r2SCAN run on PdCu7 [Fm-3m] finished: shear modulus = 61.1 GPa, Young's modulus = 163 GPa, Poisson ratio = 0.34, crystal density = 9.57 g/cc, B = 166 GPa, universal anisotropy index A^U = 1.4
r2SCAN+rVV10 run on Rb2NpCl6 [Fm-3m] finished: shear modulus = 8.0 GPa, Young's modulus = 20.8 GPa, Poisson ratio = 0.29, crystal density = 3.80 g/cc, B = 16.8 GPa, universal anisotropy index A^U = 0.36
r2SCAN run on CaMnNiP2 [I-4m2] finished: shear modulus = 61.6 GPa, Young's modulus = 148 GPa, Poisson ratio = 0.20, crystal density = 4.70 g/cc, B = 80.8 GPa, universal anisotropy index A^U = 0.53
r2SCAN run on TaNb12Sn3 [Pmmm] finished: shear modulus = 65.4 GPa, Young's modulus = 174 GPa, Poisson ratio = 0.33, crystal density = 9.24 g/cc, B = 174 GPa, universal anisotropy index A^U = 0.19
r2SCAN run on RhPdCu6 [P4/mmm] finished: shear modulus = 46.3 GPa, Young's modulus = 128 GPa, Poisson ratio = 0.38, crystal density = 9.99 g/cc, B = 177 GPa, universal anisotropy index A^U = 3.3
r2SCAN run on Dy2Al3Si2 [C2/m] finished: shear modulus = 72.4 GPa, Young's modulus = 173 GPa, Poisson ratio = 0.19, crystal density = 5.81 g/cc, B = 93.8 GPa, universal anisotropy index A^U = 0.19
r2SCAN+rVV10 run on AgIn3As2Te2 [P-4m2] finished: shear modulus = 18.8 GPa, Young's modulus = 50.3 GPa, Poisson ratio = 0.34, crystal density = 5.80 g/cc, B = 51.5 GPa, universal anisotropy index A^U = 0.58
r2SCAN run on Ta2Cu [I4/mcm] finished: shear modulus = 99.6 GPa, Young's modulus = 258 GPa, Poisson ratio = 0.30, crystal density = 14.9 g/cc, B = 213 GPa, universal anisotropy index A^U = 0.08
r2SCAN run on La3C3Cl2 [P21/c] finished: shear modulus = 24.5 GPa, Young's modulus = 63.8 GPa, Poisson ratio = 0.30, crystal density = 5.10 g/cc, B = 52.1 GPa, universal anisotropy index A^U = 0.77
r2SCAN run on Y2CuSi3 [Imm2] finished: shear modulus = 70.5 GPa, Young's modulus = 173 GPa, Poisson ratio = 0.23, crystal density = 4.83 g/cc, B = 105 GPa, universal anisotropy index A^U = 0.33
r2SCAN+rVV10 run on K2Ti(OH)6 [R-3] finished: shear modulus = 10.1 GPa, Young's modulus = 27.2 GPa, Poisson ratio = 0.34, crystal density = 2.28 g/cc, B = 26.8 GPa, universal anisotropy index A^U = 4.1
r2SCAN run on Er(ClO4)3·H2O [P-1] finished: shear modulus = 12.4 GPa, Young's modulus = 31.7 GPa, Poisson ratio = 0.28, crystal density = 3.40 g/cc, B = 20.5 GPa, universal anisotropy index A^U = 2.8
r2SCAN run on Zr2AgIn [P4/mmm] finished: shear modulus = 39.1 GPa, Young's modulus = 105 GPa, Poisson ratio = 0.34, crystal density = 8.08 g/cc, B = 106 GPa, universal anisotropy index A^U = 1.5
r2SCAN run on BaAg2O2 [I41/amd] finished: shear modulus = 21.1 GPa, Young's modulus = 57.3 GPa, Poisson ratio = 0.36, crystal density = 6.90 g/cc, B = 59.1 GPa, universal anisotropy index A^U = 0.87
r2SCAN run on Sr2Pd4Zn3Ge [P-4m2] finished: shear modulus = 14.5 GPa, Young's modulus = 41.1 GPa, Poisson ratio = 0.42, crystal density = 7.33 g/cc, B = 82.2 GPa, universal anisotropy index A^U = 5.5
r2SCAN+U run on Sr2YCu2MnO7 [Ima2] finished: shear modulus = 64.8 GPa, Young's modulus = 166 GPa, Poisson ratio = 0.28, crystal density = 5.51 g/cc, B = 125 GPa, universal anisotropy index A^U = 0.25